[r²SCAN+rVV10] amorphous Al₂O₃ with 7.2 OH per 100 Å² of surface, reaction [C6H6N]* + Mo(CO)6 → [C6H6N]Mo(CO)5* + CO at a full inhibitor layer of aniline (bound by aniline + OH* → C6H6N* + H2O; 4.5 per nm²), less one molecule per cell,, lateral cell area: 1.11 nm² (remark: one patch of a glass that a learned potential made; the slab has a lower form): Mo–N distance between the reacting atoms in the transition state = 2.95 Å, Mo–C distance between the reacting atoms in the transition state = 2.81 Å
[HSE06] monoclinic HfO2 (P21/c), Al on Hf's site, charge +1, spin 1, about C1 symmetry, nucleus: Hf with 7 O at 2.03 to 2.25 Å, 2.25 Å from the atom with the most spin (remark: a lower, rearranged state exists; the isotropic part lacks core polarization): smallest-magnitude principal value of the ¹⁷⁷Hf hyperfine tensor = -14.0 MHz, hafnium-177 hyperfine interaction tensor eigenvalue with the middle absolute value = -15.0 MHz, ¹⁷⁷Hf principal hyperfine coupling constant (largest in magnitude) = -16.1 MHz
[a collision-limit estimate on ωB97M(2)//PBE0-D3(BJ)] gas-phase reaction AlMe2 → AlMe + Me (remark: not checked against measurements): log10 k_∞ (s⁻¹), upper bound, 200 °C = -3.4, log10 k_∞ (s⁻¹), upper bound, 300 °C = 0.1, log10 k_∞ (s⁻¹), upper bound, 400 °C = 2.6
[RPBE//r²SCAN+rVV10] Mo(110) + (2×1)-O(3-fold hollow) at θ = 1/2, reaction Hf(NMe2)4 → Hf(NMe2)3* + NMe2* (Hf(NMe2)4 = tetrakis(dimethylamido)hafnium), lateral cell area: 1.12 nm² (remark: r2SCAN+rVV10 missed its lab check on barriers; from a constrained structure, not a true saddle; the adsorbed molecule has a nearly broken bond): E_a from the adsorbed state = 0.31 eV
[r2SCAN] α-quartz SiO₂ (P3₂21), Hᵢ–S_O, charge +1, atom: S with 1 H at 1.37 Å, 2 Si at 2.17 to 2.19 Å and 1 O at 2.80 Å, part of the defect: ground-state Bader charge of S = -0.86 e
[RPBE] Ge-segregated Cu(111)/Ru(0001) coincidence interface, one solute atom per 0.72 nm², with Ru strained -2.7% and -2.7% to fit a 13:12 surface-cell match at 16.1° rotation (remark: the same calculation in r2SCAN missed its lab check; an idealized interface, with no sites tried inside the Ru; the conductor would break within itself first): Rice-Wang change in work of separation per solute atom, solute on the Ru fracture surface (negative if embrittling) = -0.55 eV
[LAK on r²SCAN geometries] amorphous oxide with a metal composition of In:Ga:Zn = 1:4:1, Ga atom (bonded to 4 O at 1.83 to 1.92 Å), defect-free quenched configuration #2 (remark: such values missed their lab check; a learned potential made the glass; the sign means little, as η is near 1): ⁷¹Ga NMR quadrupolar coupling parameter C_Q = -20.4 MHz
[ωB97M-V without VV10//ωB97X-D3(BJ)] gaseous CoMe(CO), name: carbonyl(methyl)cobalt: dipole moment = 1.89 D
[r2SCAN] amorphous InGaZnO4, Ga atom (bonded to 5 O at 1.85 to 2.07 Å), defect-free, quenched sample 2 (remark: such values missed their lab check; a learned potential made the glass; the sign means little, as η is near 1): ⁷¹Ga NMR quadrupolar coupling parameter C_Q = -21.8 MHz, asymmetry parameter η of the electric field gradient tensor = 0.92
[transition-state theory on r²SCAN+rVV10] clean W(110), reaction HfCp(NMe2)3 → C11H22HfN3* + H* (by C-H scission; HfCp(NMe2)3 = (cyclopentadienyl)tris(dimethylamido)hafnium) at a full inhibitor layer of trimethylamine (bound by NMe3 → C3H8N* + ½ H2; 3.4 per nm²), supercell area 1.48 nm², p_gas = 10 Pa (remark: not checked against measurements; a product has no bond to the surface, and might desorb; assumes that the H is carried off; the inhibitors move aside, over an unknown barrier; with estimated vibrations): log10 of the net turnover frequency in s⁻¹ at 150 °C, neglecting competing reactions = -16.4, log10 of the net turnover frequency in s⁻¹ at 250 °C, neglecting competing reactions = -14.6, log10 of the net turnover frequency in s⁻¹ at 350 °C, neglecting competing reactions = -13.4
[ωB97X-D3(BJ)] gaseous CuH(hfac)⁻, singlet, anion of: (hexafluoroacetylacetonato)hydridocopper: center-to-ligand Cu-H separation = 1.524 Å, min. Cu-O distance (centre to ligand) = 1.989 Å, center-to-ligand d_max(Cu–O) = 2.494 Å, smallest ∠(H–Cu–O) = 117 deg, θ_max(H–Cu–O) = 162 deg, O–Cu–O valence angle = 80 deg
[r2SCAN] polar orthorhombic (Pca21) ZrO2 with Ce on 6.25% of the cation sites, (111) film at +1% biaxial strain, one quasi-random Zr30Ce2O64 cell, single domain, axis 1 the long one and 3 along the polarization as counted from fluorite (remark: not checked against measurements): substrate-clamped piezoelectric constant d33,f in the out-of-plane direction = -2.51 pm/V
[LC-ωPBE-D3(BJ)/SMD//B3LYP-D4 with no outer waters] reaction of [Cd(H₂O)₇]²⁺ with C₆H₄O₂²⁻ in water to give [Cd(C₆H₄O₂)(H₂O)₃] and 4 H₂O, ligand, in any protonation state: catecholate (remark: the same calculation in ωB97M-V/SMD missed its lab check; the method's mean absolute error on like measurements is 8.8 log units): log10 of the complex formation constant at 25 °C = 24.4
[rev-vdW-DF2] CH₃C on Ru(10-11), simulation cell of 0.93 nm² in the surface plane (remark: a forced packing, past saturation): work function at a coverage of 11.9 per nm² = 3.31 eV, mean Bader charge per adsorbate at 11.9 per nm² = -0.43 e
[PW6B95-D3(BJ)//ωB97X-D3(BJ)] gas-phase reaction Si(CH3)3(OCH3) + Si(O)(OSiH3)2 → Si(CH3)3(OSi(OCH3)(OSiH3)2), second reactant: a molecular model of a silanone, which is an Si=O; surface modeled: silica (remark: not checked against measurements): ΔH_rxn at 298 K = -324.9 kJ mol⁻¹
[PBEsol] β-Si₃N₄(0001) with no adsorbed species, band of the antisymmetric deformation of CH3 bonded to N (the lower in wavenumber of 2 such; one mode per cell) at the reacting site after the step Hf(NEtMe)4 → Hf(NEtMe)3* + NEtMe*, lateral cell size 1.5 nm² (remark: not checked against measurements; the product may have lower forms; rough, from few k-points): sum of the two in-plane components of the infrared intensity per cell = 9.1 km/mol
[r2SCAN] 4H-SiC, Nᵢ, 4H polytype, charge +1, C1 but nearly Cs symmetry, local vibrational mode: the highest of 3, mainly a stretch of C-N: isotopic shift in harmonic frequency on replacing the defect's ¹⁴N with ¹⁵N = -22.9 cm⁻¹, ¹²C→¹³C isotope shift of the harmonic frequency for one C atom 1.32 Å from the defect's N = -27.6 cm⁻¹
[rev-vdW-DF2] As in place of one N atom 2.1 Å below the TiN(100) surface: As height above the topmost atoms of the clean surface = -1.96 Å, As displacement from the ideal lattice site = 0.19 Å, shortest As–Ti distance = 2.29 Å, partial charge on As from Bader analysis = -1.07 e, maximum host-atom displacement = 0.50 Å
[HSE06] a C dangling bond (backed by three Si) with P in place of the C near the interface of SiO2 on the polar faces of 4H-SiC, 0.9 Å into the 4H-SiC from interface 2, the C face, (000-1), of 4H-SiC against SiO2 (remark: one site in one model; shallow levels aren't counted): stable charge state q for all Fermi levels in the 4H-SiC gap = 0.00 e
[optB86b-vdW] 4-layer stack of InSe in AbbA BccB CaaC AbbA stacking, stacking written from the bottom layer up, anion sites capitalized (remark: not checked against measurements): a (fixed at the monolayer value) = 4.022 Å, interlayer binding energy per van der Waals gap = 18.83 meV/Å², Δφ (electrostatic potential in vacuum, above minus below) = -20.9 mV, out-of-plane polarization P_2D (positive upward) = -0.185 pC/m
[r²SCAN+rVV10] capacitor at V = 0 (film: wurtzite GaN (0001), both electrodes: NiSi₂ (111) with Si termination), 8 cation layers thick, fluorite-structure NiSi₂ strained to match the film, single domain with abrupt interfaces (remark: the same calculation in HSE06 missed its lab check; carriers spilled into the film in r2SCAN+rVV10, so barriers and fields reflect a pinned band edge, not the interface; in GaN, electron barriers came out too high and hole barriers too low): conduction-band offset from the electrode Fermi level (P away from the interface) = -0.20 eV, electron SBH at the interface on the head side of the polarization vector = 0.95 eV, E_F − E_V at the interface that the polarisation points away from = 2.51 eV, hole injection barrier at the electrode to which the polarization points = 1.35 eV
[PBEsol + defect scattering theory] Al₃Zr (Pm-3m), Al_Zr (remark: not checked against measurements): Δρ_0/c in the dilute limit = 13.0 μΩ cm per at.%
[RPBE//rev-vdW-DF2] elementary step TiF* → Ti* + F* on C49-TiSi₂(021) with Si termination (cell axes a < c < b) (remark: the top lies below the separated reactants or products): transition-state energy relative to the adsorbed reactant = 1.04 eV
[r²SCAN+rVV10] Si(111) with a full top-site H termination (one H per top Si atom) after adsorbing 3.5 HF per nm², lateral cell area of 1.15 nm² (remark: a rebuilt layer, which a real surface needn't reach): mean Bader charge per added fluorine atom bonded to 1 Si = -0.87 e, mean length of the F-Si bonds formed by added F with Si coordination number 1 = 1.587 Å
[LAK] D022 TaPd₃ (I4/mmm), DFT-r2SCAN optimised crystal structure: ballistic-limit conductance per cross-sectional area, current crossing the (001) plane = 0.442 ×10¹⁵ S/m², ballistic-limit conductance per cross-sectional area, current crossing the (100) plane = 0.509 ×10¹⁵ S/m², ballistic-limit conductance per cross-sectional area, current crossing the (110) plane = 0.550 ×10¹⁵ S/m², ballistic-limit conductance per cross-sectional area, current crossing the (101) plane = 0.496 ×10¹⁵ S/m², ballistic-limit conductance per cross-sectional area, current crossing the (111) plane = 0.539 ×10¹⁵ S/m²
[PBE0-D3(BJ)//ωB97X-D3(BJ)] dissociative electron attachment to gas-phase Sc(NH₂)₃ forming NH₂⁻ and Sc(NH₂)₂ (remark: not checked against measurements): reaction threshold energy from thermochemistry at 0 K = 3.68 eV
[r2SCAN] amorphous oxide with a metal composition of In:Ga:Zn = 2:3:1, O atom (bonded to 2 In and 1 Ga; 3.71 Å from the defect) at an O vacancy (charge 0; the missing O was bonded to 2 In and 1 Ga; nearest metals In at 2.2 Å, In at 2.3 Å, Ga at 2.9 Å, In at 3.0 Å and Zn at 3.4 Å) (remark: not checked against measurements; a learned potential made the glass; it may ionize in a larger cell; with the core hole its sign may differ): initial-state O 1s core-level binding energy shift relative to the O average in the defect-free film = -0.03 eV, initial-state O 1s core-level binding energy shift relative to the same atom in the defect-free structure = 0.12 eV
[rev-vdW-DF2] Me2S adsorbed on bare Cu(111), coverage 1.14 × 10¹⁴ cm⁻², molecular state (remark: the same calculation in r2SCAN+rVV10 missed its lab check): adsorbate binding energy E_b (more negative = stronger binding) = -0.89 eV
[CCSD(T)//ωB97X-D3(BJ)] gas-phase dissociative electron attachment e⁻ + BH2Ph → BHPh + H⁻ (remark: not checked against measurements): reaction threshold energy from thermochemistry at 0 K = 3.78 eV
[scalar-relativistic r²SCAN] phosphorus–argon neutral-atom pair in isolation, vs. E_cm, classical scattering on the repulsive part of V(r), lowest state found (remark: not checked against measurements): σ_MT(E = 100 eV) = 3.37 Å², σ_MT(E = 300 eV) = 1.86 Å², σ_MT(E = 1000 eV) = 0.796 Å², σ_MT(E = 3000 eV) = 0.340 Å²
[transition-state theory on optB88-vdW//r²SCAN+rVV10] 2×1 reconstruction of the Si₀.₅Ge₀.₅ (100) surface terminated with one hydrogen per dimerized atom, butanethiol adsorbed, supercell area 1.22 nm², p_gas = 10 Pa (remark: not checked against measurements; one random arrangement of the alloy): log10 of the equilibrium site occupancy (fraction of sites) by the intact molecule at 250 °C, neglecting reactions = -8.4